{"compound": "xenotime TbPO4", "system": "evaluated at temperature T = 600 K", "method": "DFT-r2SCAN", "a-axis phonon thermal conductivity κph [W/(m·K)]": 6.8, "lattice thermal conductivity along the b axis [W/(m·K)]": 6.8, "lattice thermal conductivity κl in the c direction [W/(m·K)]": 9.2}
{"compound": "Mo2O4(P2O7)", "space_group": "Pnma", "method": "DFT-r2SCAN", "maximum phonon wavenumber [cm-1]": 1310, "zone-center wavenumber νLO of the highest longitudinal mode [cm-1]": 1310}